First-principles data

| crystal | system | theory | remark | absolute value of the vacuum-level discontinuity across the film [eV] |
|---|---|---|---|---|
| vacuum-separated HfO$_2$ (001) slab containing 6 cation planes and constructed from the tetragonal structure (space group P42/nmc) | indexed on a 3.6 × 3.6 × 5.2 Å cell, with 2 × (O replaced by NH) on each face per 25 Å² cell | LDA on r2SCAN+rVV10 geometries | not checked against measurements; it may have no barrier to the lower form; sensitive to the arrangement of H; only metastable | 0.00 |
| isolated slab with 6 metal-atom layers built from bulk P21/c Hf$_{0.5}$Zr$_{0.5}$O$_2$ in the (100) orientation | Hf and Zr in alternate planes, with 2 H2O taken up on each face per 27 Å² cell | r2SCAN on r2SCAN+rVV10 geometries | not checked against measurements; sensitive to the arrangement of H | 0.00 |